Simulation summary

compound & space group & system & method & energy of substitution [eV] \\
\hline
W4Se5Te3 & P3m1 & As substituting for Te (site 2 of 3), 1 in 9 & SevenNet-l3i5+D3(BJ) (machine-learned potential) & -0.09 \\